First-principles data

At the r2SCAN+rVV10 level, an O vacancy near the interface of orthorhombic HfO2(100) on amorphous SiO2 (5.0 Å into the amorphous SiO2 from interface 1, total charge 0, reaction: Si-Si + a free H atom → Si• + H-Si, or a bridge of H) (remark: one path at one site in one model; an end point may not be fully relaxed; may include a change elsewhere in the stack; not checked against measurements) shows an energy of the transition state relative to the neutral site alone and a free H atom of -0.14 eV and a product-state energy relative to the neutral site and a H atom in vacuum of -1.58 eV.